According to r2SCANh, Li2MnTiO4 in P4122, #91 has a calculated minimum direct band gap of 2.63 eV, a density ρ of 3.96 g/cc and a signed distance to the hull of all other phases (positive above) of 39 meV per atom.

According to DFT (PBEsol), Y2TeSe in R3m has a formation enthalpy of -1.67 eV per atom.

According to rev-vdW-DF2, rhombohedral Sb2Te3 in R-3m has a formation enthalpy of -0.12 eV per atom. As measured, it has a formation enthalpy of -56.5 kJ/mol, or -0.117 eV/atom (rhombohedral, 298 K).

According to HSEsol, CsBaCaH3S in P4/nmm, #129 has a formation enthalpy of -1.00 eV per atom.

According to DFT (r2SCAN), Cr3C6Sb2Te2 in P-3m1, #164 has a formation enthalpy of -0.13 eV per atom.

According to r2SCAN+rVV10, MoZn4In8Sn3Sb16 (111) in P-4m2, #115 has a surface energy σ of 0.69 J m-2.

At the DFT (r2SCAN) level, Cd3SnSF6 in P1, #1 shows an atomic volume of 16.1 Å³ per atom.

According to DFT (r2SCAN), the (001) surface of SrZrN2 in P4/nmm has a valence band maximum below the vacuum level of 2.67 eV.

According to r2SCAN+rVV10, beta-MgCl2 in P-3m1 has a density ρ of 2.40 g/cc, a signed distance to the hull of all other phases (positive above) of -1444 meV per atom and an E_coh per atom of 3.69 eV per atom. In the lab, MgCl2 (R-3m) shows a cohesive energy of 1032.4 kJ/mol (298 K). In the lab, MgCl2 (hexagonal, R-3m) shows a density of 2.325 g/cm³ (observed).

At the r2SCAN+rVV10 level, Na2Y2Hg3 in R-3m, #166 shows a formation enthalpy of -0.32 eV per atom.

At the hybrid DFT (HSE06) level, Rb2CuSbSe4 in I-4, #82 shows a calculated minimum direct band gap of 1.52 eV, a calculated electronic band gap Eg with SOC included of 1.51 eV, a density ρ of 4.32 g/cc and a signed distance to the hull of all other phases (positive above) of 9 meV per atom.

According to DFT (r2SCAN), the (10-10) surface of Ca3PbO in P63/mmc has a surface energy σ of 0.93 J m-2.